Simulation summary

r²SCAN+rVV10 with HSE06 band edges predicts that a niobium-on-zirconium substitution in ZrOTe (space group P4/nmm, No. 129) has a (+1/0) defect level above the top of the valence band of 0.18 eV and a donor ionization energy (+1/0) of 1.11 eV.
r²SCAN with HSE06 band edges predicts that a manganese-on-zinc substitution in Zn2GaPN4 (space group I-4, No. 82) (Wyck. 2a, frac. coords. 0 0 0) has a (+3/+2) defect level above the top of the valence band of 0.07 eV, a (+2/+1) defect level above the top of the valence band of 0.45 eV, a (+2/+1) defect level below the bottom of the conduction band of 3.43 eV, a (+1/0) defect level above the top of the valence band of 1.02 eV and a donor ionization energy (+1/0) of 2.86 eV.
r²SCAN+rVV10 with HSE06 band edges gives antisite bismuth on the oxygen sublattice in Ca4Bi2O (space group I4/mmm, No. 139) an acceptor ionization energy (0/−1) of 0.89 eV and a (0/−1) defect level below the bottom of the conduction band of 0.54 eV.
r²SCAN with HSE06 band edges predicts that Co on Mg's site in Mg3ZnO4 (space group Cm) (site 2a at 0.25 0 0.92) has a (+2/+1) defect level above the top of the valence band of 0.47 eV.
r²SCAN with HSE06 band edges predicts that a manganese-on-hafnium substitution in Mg2HfO4 (space group C2/m, No. 12) (remark: further charges may be stable) has an acceptor ionization energy (0/−1) of 2.76 eV, a (0/−1) defect level below the bottom of the conduction band of 2.72 eV, a (−1/−2) defect level above the top of the valence band of 4.11 eV and a (−1/−2) defect level below the bottom of the conduction band of 1.38 eV.
r²SCAN with HSE06 band edges gives a nickel-on-lithium substitution in Li7TaO6 (space group R3, No. 146) (9b site (0.02, 0.73, 0.56)) a (+3/+2) defect level above the top of the valence band of 0.31 eV.
r²SCAN with HSE06 band edges gives an oxygen vacancy in dibarium trisilicate (Ba2Si3O8) (space group P21/c, No. 14) (on the 4e position, fractional coordinates 0.23, 0.23, 0.48) (remark: further charges may be stable) a (+2/+1) defect level above the top of the valence band of 3.02 eV and a (+2/+1) defect level below the bottom of the conduction band of 3.28 eV.
PBE0 predicts that a pair made of a carbon-on-oxygen substitution and a barium-on-hafnium substitution in monoclinic hafnium dioxide (remark: the host may rearrange around Ba_Hf–C_O(+6); Ba_Hf–C_O(+6) may not be converged; the host may rearrange around Ba_Hf–C_O(+4); Ba_Hf–C_O(+4) may not be converged) has a (+6/+4) defect level above the top of the valence band of 0.80 eV.
DD-RSH-CAM gives a selenium vacancy in KCu2NbSe4 (space group Ama2, No. 40) (4b site (0.25, 0.29, 0.49)) (remark: further charges may be stable) a (+1/0) defect level above the top of the valence band of 1.33 eV, a donor ionization energy (+1/0) of 1.40 eV, an acceptor ionization energy (0/−1) of 2.59 eV and a (0/−1) defect level below the bottom of the conduction band of 0.14 eV.
HSE gives As on S's site in PtS2 (space group R-3m) an acceptor ionization energy (0/−1) of 0.76 eV and a (0/−1) defect level below the bottom of the conduction band of 1.32 eV.
r²SCAN with HSE06 band edges gives a vanadium-on-technetium substitution in scheelite-type potassium tetraoxotechnetate(VII) (space group I41/a, No. 88) a (+1/0) defect level above the top of the valence band of 2.34 eV, a donor ionization energy (+1/0) of 2.43 eV and a (−1/−2) defect level below the bottom of the conduction band of 0.15 eV.
r²SCAN with HSE06 band edges predicts that substitutional yttrium in alpha-germanium (remark: further charges may be stable) has a (+1/−1) defect level above the top of the valence band of 0.03 eV and a (+1/−1) defect level below the bottom of the conduction band of 0.74 eV.
r²SCAN with HSE06 band edges predicts that an arsenic-on-oxygen substitution in tetragonal perovskite barium titanium oxide (1b site (0.5, 0.5, 0.04)) (remark: further charges may be stable; By its imaginary polar vibration the perfect crystal would distort at 0 K, and these numbers are for the undistorted form) has a (+1/−1) defect level above the top of the valence band of 2.41 eV and a (+1/−1) defect level below the bottom of the conduction band of 0.90 eV.
HSE gives antisite nitrogen on the oxygen site in amorphous aluminum-nitrogen-oxygen (42.9 at.% Al, 14.3 at.% N and 42.9 at.% O) (site average) (remark: this method failed its lab check in oxides; a learned potential made the glass) an acceptor ionization energy (0/−1) of 1.56 eV and a (0/−1) defect level below the bottom of the conduction band of 3.01 eV.
HSE gives antisite tellurium on the germanium sublattice in Ge3TeSe2 (space group P3m1, No. 156) (1b site (1/3, 2/3, 0.32)) (remark: further charges may be stable) a (+2/0) defect level above the top of the valence band of 0.28 eV and a (+2/0) defect level below the bottom of the conduction band of 0.42 eV.
DD-RSH-CAM predicts that an arsenic-on-germanium substitution in ordered Sn0.5Ge0.5Te (space group R3m, No. 160) (remark: further charges may be stable) has a (+1/−1) defect level above the top of the valence band of 0.11 eV and a (+1/−1) defect level below the bottom of the conduction band of 0.08 eV.
HSE predicts that a zinc vacancy in ZnGaAlO4 (space group Imma, No. 74) (remark: further charges may be stable) has a (+4/+2) defect level above the top of the valence band of 0.54 eV, a (+2/−1) defect level above the top of the valence band of 1.27 eV and a (+2/−1) defect level below the bottom of the conduction band of 3.83 eV.
HSE gives the platinum interstitial in amorphous titanium-oxygen (33.3 at.% Ti and 66.7 at.% O) (site average) (remark: this method failed its lab check; a learned potential made the glass; the carrier often lies away from the defect) an acceptor ionization energy (0/−1) of 3.57 eV and a (0/−1) defect level below the bottom of the conduction band of 0.67 eV.
r²SCAN with HSE06 band edges gives interstitial O in Zn2BeO3 (space group Imm2) a (−1/−2) defect level above the top of the valence band of 2.96 eV and a (−1/−2) defect level below the bottom of the conduction band of 0.61 eV.
DD-RSH-CAM predicts that a vanadium-on-copper substitution in Cu2Ga2Te3S (space group C2, No. 5) has a (+1/0) defect level above the top of the valence band of 1.72 eV and a donor ionization energy (+1/0) of 0.09 eV.
HSE gives an oxygen-on-bismuth substitution in Hf3Ni4Bi4 (space group I-42m, No. 121) (multiplicity 4, Wyckoff letter c, fractional position 0, 0.5, 0) an acceptor ionization energy (0/−1) of 0.39 eV and a (0/−1) defect level below the bottom of the conduction band of 0.17 eV.
r²SCAN with HSE06 band edges predicts that antisite niobium on the magnesium sublattice in Mg4Nb2O9 (space group P-3c1, No. 165) (4d (1/3, 2/3, z) with z = 0.31) has a (+3/+2) defect level above the top of the valence band of 3.50 eV, a (+3/+2) defect level below the bottom of the conduction band of 1.77 eV, a (+2/+1) defect level above the top of the valence band of 3.73 eV, a (+2/+1) defect level below the bottom of the conduction band of 1.54 eV, a (+1/0) defect level above the top of the valence band of 4.37 eV and a donor ionization energy (+1/0) of 0.90 eV.
HSE predicts that an arsenic-on-germanium substitution in ordered GeSe0.5S0.5 (space group Pmc21, No. 26) (2b site (0.5, 0.36, 0.25)) has a (+1/−1) defect level above the top of the valence band of 0.98 eV and a (+1/−1) defect level below the bottom of the conduction band of 0.57 eV.
HSE predicts that a zirconium vacancy in half-Heusler zirconium nickel stannide has a (−1/−2) defect level above the top of the valence band of 0.54 eV, a (−1/−2) defect level below the bottom of the conduction band of 0.04 eV, a (−2/−3) defect level above the top of the valence band of 0.55 eV and a (−2/−3) defect level below the bottom of the conduction band of 0.03 eV.